DFT results

α-cristobalite SiO2(101) with 4.9 single silanols per nm², band of the Si-O stretch of O bonded to Hf and Si (one mode per cell) at the reacting site after the step O-H* + Hf(MeCp)2Me(OMe) → O-Hf(MeCp)2Me* + MeOH, 1.6 nm² cell
functional: r2SCAN+rVV10
remark: such values missed their lab check in r2SCAN+rVV10; the product may have lower forms
harmonic frequency ω: 1033 cm⁻¹
harmonic wavenumber ν̃ of the deuterated analogue (D instead of H): 1034 cm⁻¹